Calculated properties

r2SCAN predicts that a GaBa(11-20) slab (P63/mmc) (16.8-Å-thick slab) has a specific surface energy of 0.6 J/m2. LDA predicts that a Sn6PtSr2(0001) slab (P-3m1) (12.0-Å-thick slab) (remark: doubtful: it includes the strain energy of another functional's geometry) has a specific surface energy of 0.8 J/m2. r2SCAN gives a PbTe2(001) slab (Pnnm) (11.8-Å-thick slab) a specific surface energy of 0.2 J/m2. PET-MAD-S 1.6 (machine-learned potential) gives a CuZrLa(001) slab (Cmcm) (4.9-Å-thick slab) a specific surface energy of 1.2 J/m2. HSE06 predicts that a MoV(110) slab (Pm-3m) (12.9-Å-thick slab) (remark: doubtful: it includes the strain energy of another functional's geometry) has a specific surface energy of 3.1 J/m2. TPSS predicts that the (010) surface of IrN2 (P21/c) (7.3 Å film) (remark: doubtful: it includes the strain energy of another functional's geometry) has a specific surface energy of 2.3 J/m2. r2SCAN+rVV10 predicts that the (110) surface of IrNiSi (F-43m) (15.4 Å film) has a specific surface energy of 2.5 J/m2. LDA predicts that a Cd3Se2Te(010) slab (Imm2) (13.2-Å-thick slab) (remark: doubtful: it includes the strain energy of another functional's geometry) has a specific surface energy of 0.5 J/m2. PET-OMat-S (machine-learned potential) gives a Cs5HBr4(001) slab (I4/mmm) (17.6-Å-thick slab) a specific surface energy of 0.1 J/m2. AM05 predicts that a RuTa2(110) slab (P4/mmm) (9.0-Å-thick slab) (remark: doubtful: it includes the strain energy of another functional's geometry) has a specific surface energy of 2.8 J/m2. PBEsol predicts that a ZnBa4O(001) slab (Cmcm) (10.7-Å-thick slab) has a specific surface energy of 0.4 J/m2. PBEsol gives a GaKSe2(001) slab (C2/c) (5.4-Å-thick slab) a specific surface energy of 0.3 J/m2. PBEsol predicts that an AgPd2Ca3(110) slab (P4/mmm) (10.0-Å-thick slab) has a specific surface energy of 0.7 J/m2. PET-OMAD-S (machine-learned potential) predicts that the (001) surface of Mg5TiIr6 (Immm) (6.5 Å film) has a specific surface energy of 1.9 J/m2. PBEsol predicts that a ZnRb2AsH(100) slab (P21/m) (13.4-Å-thick slab) has a specific surface energy of 0.1 J/m2. PBEsol predicts that the (11-20) facet of ZnSiO3 (zinc metasilicate) (R3m) (11.0-Å-thick slab) has a specific surface energy of 0.0 J/m2. r2SCAN+D3(BJ) gives the (110) surface of RhZnSb (F-43m) (4.3 Å film) a specific surface energy of 1.2 J/m2. PBEsol predicts that an AlGaAsSb(010) slab (Cm) (13.3-Å-thick slab) has a specific surface energy of 0.6 J/m2. SevenNet-0 (machine-learned potential) predicts that a mu-Ni7Nb6(10-11) slab (8.2-Å-thick slab) has a specific surface energy of 2.2 J/m2. SevenNet-0 (machine-learned potential) gives an Al5Co4V(110) slab (P4/mmm) (7.9-Å-thick slab) a specific surface energy of 2.0 J/m2. PBEsol gives a Ni3Pt4Ta2(001) slab (C2/m) (15.1-Å-thick slab) a specific surface energy of 2.7 J/m2. MACE-MPA-0 (machine-learned potential) predicts that a MnCuSrTe3(010) slab (P21/m) (8.3-Å-thick slab) has a specific surface energy of 0.3 J/m2. MACE-MPA-0 (machine-learned potential) gives a PtGeTe(100) slab (Pca21) (12.5-Å-thick slab) a specific surface energy of 0.6 J/m2. HSE06 predicts that a RuMnCaGe2(100) slab (I-4m2) (4.0-Å-thick slab) (remark: doubtful: it includes the strain energy of another functional's geometry) has a specific surface energy of 1.2 J/m2. LDA predicts that a SnZnRhIr(110) slab (F-43m) (8.8-Å-thick slab) (remark: doubtful: it includes the strain energy of another functional's geometry) has a specific surface energy of 1.6 J/m2. r2SCAN+D3(BJ)+SOC gives an AlAuCaSr(110) slab (Amm2) (9.4-Å-thick slab) (remark: doubtful: it includes the strain energy of another functional's geometry) a specific surface energy of 0.8 J/m2. LDA gives a CuPdHf(110) slab (I4mm) (9.5-Å-thick slab) (remark: doubtful: it includes the strain energy of another functional's geometry) a specific surface energy of 1.9 J/m2. PET-OMAD-S (machine-learned potential) gives the (100) surface of YMoN3 (Ama2) (7.4 Å film) a specific surface energy of 1.3 J/m2. PBEsol+SOC gives a CuBaGe3(100) slab (I4mm) (9.0-Å-thick slab) (remark: doubtful: it includes the strain energy of another functional's geometry) a specific surface energy of 0.7 J/m2. HSE06 gives a Mo3Nb2Ta(101) slab (P4/mmm) (12.1-Å-thick slab) (remark: doubtful: it includes the strain energy of another functional's geometry) a specific surface energy of 3.2 J/m2. LDA gives a NiPt2CoFe6(110) slab (P4mm) (7.7-Å-thick slab) (remark: doubtful: it includes the strain energy of another functional's geometry) a specific surface energy of 3.0 J/m2. HISS gives a Pt3Te8(0001) slab (R-3) (7.2-Å-thick slab) (remark: doubtful: it includes the strain energy of another functional's geometry) a specific surface energy of 0.3 J/m2.